ceria (CeO2) [Fm-3m], +4.5% shear strain between [001] and [110]
functional: PBEsol
lowest zone-center optical phonon frequency (negative if imaginary): 269.5 1/cm
one-third of the trace of the high-frequency dielectric tensor: 7.781
zero-frequency electronic refractive index (directional average): 2.789
experiment: unstrained CeO2 (cubic, Fm-3m): refractive index 2.2 (at 5000 nm); unstrained CeO2 (fluorite, Fm-3m): electronic permittivity 5.31

Zr₂TiNi [P4/mmm]
functional: HSE06
lowest zone-center optical phonon frequency (negative if imaginary): 113.4 1/cm